Simulation summary

1. C3H6N10O2 in Pc: r²SCAN+rVV10 electron mass (at 6° from the normal to the bc plane) 13 m_e, electron mass (at 6° from c) 19 m_e
2. CrF5 in C2/c: r²SCAN+U+rVV10 electron mass (at 19° from [10−1]) 7.5 m_e, electron mass (at 2° from [101]) 15 m_e, electron mass (along b) 33 m_e
3. CoGa2TeO8 in Cmmm: r²SCAN+U electron mass (along b) 7.0 m_e, electron mass (along a) 7.7 m_e
4. La2LiO6Re in P2_1/c: r²SCAN electron mass (at 3° from the normal to the ab plane) 7.7 m_e, electron mass (along b) 11 m_e, electron mass (at 3° from a) 15 m_e
5. HoLi3Se6Tb2 in C2/m: r²SCAN electron mass (along a) 0.41 m_e, electron mass (along b) 0.41 m_e, electron mass (normal to the ab plane) 0.54 m_e
6. K3NpPu3Te8 in R-3m: r²SCAN+rVV10 electron mass (in the ab plane) 3.1 m_e
7. C4H4O4 in P2_1/c: r²SCAN+rVV10 electron mass (at 13° from the normal to the bc plane) 3.9 m_e, electron mass (at 13° from c) 5.5 m_e, electron mass (along b) 11 m_e
8. MnNd2NiO6 double perovskite: r²SCAN+U electron mass (normal to the ab plane) 1.4 m_e, electron mass (along b) 1.6 m_e, electron mass (along a) 2.1 m_e
9. Cl2H6MnN2 in C2/m: r²SCAN+U+rVV10 electron mass (at 8° from the normal to the ab plane) 0.40 m_e, electron mass (along b) 0.43 m_e, electron mass (at 8° from a) 0.44 m_e
10. MgSO4 in Pmn21: r²SCAN electron mass (along c) 0.49 m_e, electron mass (along b) 0.50 m_e, electron mass (along a) 0.51 m_e
11. Cl6NaScV in P-31c: r²SCAN+U electron mass (in the ab plane) 8.4 m_e
12. Mn6NaO24P7 in P2_1/m: r²SCAN+U electron mass (along a) 0.49 m_e, electron mass (normal to the ab plane) 0.51 m_e, electron mass (along b) 0.53 m_e